DFT results

formula & symmetry & method & formation energy [eV per atom] \\
\hline
KZn2AlO4 & I-42m & MACE-MPA-0 (machine-learned potential) & -2.01 \\
CdZn3S2Se2 & R3m & DFT (r2SCAN) & -0.85 \\